DFT results

crystal & case & method & remark & d(Zr–N) [Å] & d(Zr–O) [Å] & minimum adsorbate–substrate bond length d(Zr–O) [Å] & length of the longest bond from zirconium to surface oxygen [Å] & vertical position with respect to the top non-H surface atom prior to adsorption [Å] \\
\hline
surface-hydroxylated m-ZrO2(-111) (4.5 OH_br/nm²) & Zr atom (in C3H9NOZr; bonded to N and O, and to 3 O of the surface) of the adsorbed product of the step (O)2Zr(NEtMe)2* + H2O → (O)2Zr(NEtMe)(OH)* + HNEtMe (earlier: Zr(NEtMe)4 binds at O-H and loses NEtMe as HNEtMe, then the grafted group loses NEtMe as HNEtMe to another O-H), areal coverage of 0.75 per square nanometer & r²SCAN+rVV10 & the product may have lower forms & 2.05 & 2.26 & 1.90 & 2.30 & 1.0 \\